| crystal | space group | method | formation energy [eV/atom] |
|---|---|---|---|
| Ba2CrO4 | P21/m | GGA-PBE | -2.5 |
| K4La7Cl25 | P21/m | r²SCAN | -2.7 |